Computed values

At the r²SCAN+U level, MoYO$_3$ (Pnma) shows an α$_V$/3 (r2SCAN+U, full QHA, 300 K) of 7.2 10⁻⁶/K and a proportion of the positive part of the thermal expansion coefficient α at 300 K cancelled by phonons with Grüneisen parameter γ < 0, from r2SCAN with a Hubbard U correction of 0.00 %.

At the r²SCAN+U level, CaCu3Sn4O12 (Im-3) shows an α$_V$/3 (r2SCAN+U, full QHA, 300 K) of 6.3 10⁻⁶/K and a proportion of the positive part of the thermal expansion coefficient α at 300 K cancelled by phonons with Grüneisen parameter γ < 0, from r2SCAN with a Hubbard U correction of 0.00 %.

At the r²SCAN+U level, orthorhombic perovskite CrCaO$_3$ shows an α$_V$/3 (r2SCAN+U, full QHA, 300 K) of 9.8 10⁻⁶/K.

At the r²SCAN+U level, CaV$_2$As$_2$O$_8$F$_2$ (C2) shows an α$_V$/3 (r2SCAN+U, full QHA, 300 K) of 5.4 10⁻⁶/K and a proportion of the positive part of the thermal expansion coefficient α at 300 K cancelled by phonons with Grüneisen parameter γ < 0, from r2SCAN with a Hubbard U correction of 11 %.